Calculated properties

r2SCAN gives LaYMgO4 [P2_1/c, No. 14] a calculated minimum direct energy gap of 4.79 eV.
r2SCAN predicts that Ta2RuAu [Pmm2, No. 25] has a heat of formation of -0.20 eV atom⁻¹.
r2SCAN gives Cu2ZnCr8TiS16(0 0 1) [P-4m2, No. 115] (remark: may be polar) a γ_surf of 0.75 J m⁻².
r2SCAN+rVV10 predicts that B6As [Pmna] has a ρ of 3.50 g/cm3, an energy above the lowest-energy combination of other phases of 175 meV per atom and a cohesive energy per atom of 5.87 eV atom⁻¹. Measurements on B6As (boron carbide type, rhombohedral, R-3m) find a density of 3.583 g/cm³ (300 K, X-ray).
HSE06 gives germanium dioxide [Pnma, No. 62] a calculated minimum direct energy gap of 4.20 eV, a ρ of 6.02 g/cm3 and an energy above the lowest-energy combination of other phases of 31 meV per atom. When GeO2 (phase not stated) is measured, the density is 4.3 g/cm³. When GeO2 (rutile, P42/mnm) is measured, the band gap is 4.68 eV.
r2SCAN predicts that Rb2HgP [R-3m, No. 166] has a calculated minimum direct energy gap of 1.62 eV and a calculated band gap including spin-orbit coupling of 1.40 eV.
PBEsol predicts that the (001) surface of Cu2AuSn [Pmmn] has a WF of 4.48 eV.
r2SCAN gives ThMn2Al3 [P6/mmm, No. 191] a heat of formation of -0.41 eV atom⁻¹.
r2SCAN+rVV10 predicts that Cr2Sn [P4/nmm, No. 129] has a cell volume per atom of 17.5 Å^3/atom.
r2SCAN gives Sc6Ga2B [Fm-3m, No. 225] a cell volume per atom of 20.2 Å^3/atom.
r2SCAN predicts that Zr5TiN2 [P2/m, No. 10] has a cell volume per atom of 17.5 Å^3/atom.
r2SCAN predicts that Sc2RhO5 [P2/c] has a ρ of 4.87 g/cm3, an energy above the lowest-energy combination of other phases of 134 meV per atom and a cohesive energy per atom of 6.10 eV atom⁻¹.
PBEsol+DMFT at 600 K with a fixed double counting, paramagnetic gives Nb6Mn6BeSi4B [P-62m] (double counting: fixed, bands: pbesol, kelvin: 600) a charge gap of the paramagnetic DMFT solution of 0.0 eV, a DFT+DMFT mass enhancement factor of 2.15, an electronic specific heat coefficient γ per formula unit from dynamical mean-field theory of 40.6 mJ/(mol K²), a largest screened local moment along one axis from paramagnetic DMFT of 1.07 Bohr magnetons and a largest equal-time local moment along one axis in DMFT of 2.31 Bohr magnetons.
r2SCAN gives ZrTi2N4 [P4_122, No. 91] a ρ of 4.89 g/cm3, an energy above the lowest-energy combination of other phases of 150 meV per atom and a cohesive energy per atom of 6.48 eV atom⁻¹.
r2SCAN predicts that V5Ni [Cmmm, No. 65] has a net spin moment of 0.12 μ_B/atom.
r2SCAN+rVV10 predicts that magnesium tetraborate [Ama2, No. 40] has a G-modulus of 149 GPa and an elastic modulus (E) of 362 GPa.
r2SCAN gives Be3In2O4 [P-42_1m, No. 113] a cell volume per atom of 11.6 Å^3/atom.
r2SCAN gives germanium nitride [P-43m, No. 215] a ρ of 5.57 g/cm3, an energy above the lowest-energy combination of other phases of 184 meV per atom and a cohesive energy per atom of 4.38 eV atom⁻¹. When Ge3N4 (phase not stated) is measured, the density is 5.25 g/cm³ (300 K).
r2SCAN+U gives La2Cu2O5 [Pbam] a stabilisation energy of the lowest-energy order found (collinear or non-collinear) with respect to the candidate's own magnetic order of 0.0 meV per magnetic atom, a non-collinear energy gain ΔE at fixed cell and atomic positions of 0.0 meV per magnetic atom, an energy gain of noncollinear order over the lowest collinear state of 0.0 meV per magnetic atom, an energy gain of noncoplanar order over the lowest coplanar or collinear state of 0.0 meV per magnetic atom, an EFM − E_min (minimum over collinear and non-collinear orders) of 161 meV per magnetic atom and a magnetization allowing for noncollinear spins of 0.00 T.
r2SCAN gives CaCu3Ge2V2O12 [Pn-3, No. 201] a heat of formation of -1.91 eV atom⁻¹.
r2SCAN predicts that BaCaAu2As2 [Pnnm, No. 58] has a bulk modulus B of 61 GPa.
r2SCAN predicts that Mg6As [Cmcm, No. 63] has a ρ of 2.29 g/cm3, an energy above the lowest-energy combination of other phases of 56 meV per atom, a cohesive energy per atom of 2.10 eV atom⁻¹ and a DOS(EF) of 0.31 per eV per atom.
r2SCAN predicts that Fe2Co3In [P-3m1] has a G-modulus of 92 GPa and an elastic modulus (E) of 236 GPa.
a learned potential gives molybdenum(III) oxide [R-3c, No. 167] an energy difference E(lowest other structure found) − E(crystal) with both relaxed by an ML potential instead of DFT of 10 meV per atom.